formula, symmetry, system, method, remark, result
ordered FeS0.25Te0.75, "Pmm2, No. 25", -, BLYP, doubtful: it relaxed to a cell whose proportions differ from the given one's by over 8%, electronic density of states near the Fermi level (within about 0.2 eV) 0.759 states/eV per atom; spin polarisation in the vicinity of the Fermi level 29.62 %; highest spin moment of any atom 2.647 Bohr magnetons
GeSi3O8, C2, -1.6% biaxial strain in the (100) plane, rigid-ion Morse (force field), -, energy relative to the unstrained structure 0.669 meV atom⁻¹; direction-averaged in-plane stress σip (positive for tension) -0.491 GPa